DFT results

wurtzite AlN with Zn on 8.33% of the cation sites and Ge on 8.33% of the cation sites, stress-free, one quasi-random Al40Zn4Ge4N48 cell; r2SCAN+rVV10 (remark: this method missed its lab check); k_t² 5.5 %
wurtzite-type AlN with scandium substituted on 8.33% of the cation sites, (0001) growth plane, -2% biaxial strain, disorder represented by a single quasi-random Al44Sc4N48 supercell; DFT-LDA (remark: the same calculation in r2SCAN+rVV10 missed its lab check); k_t² 5.9 %
wurtzite AlN with 16.7% Zn and 8.33% Ta on the cation sublattice, unstressed, disorder represented by a single Al36Zn8Ta4N48 quasirandom cell; DFT-LDA (remark: the same calculation in r2SCAN+rVV10 missed its lab check); k_t² 8.6 %
vacancy-compensated Be-doped wurtzite Al0.67Sc0.33N (Be on 18.8% of cation sites, vacancies on 6.25% of N sites), unstressed, disorder represented by a single Al23Sc16Be9N45 quasirandom cell; DFT (PBEsol) (remark: the same calculation in r2SCAN+rVV10 missed its lab check); k_t² 27.3 %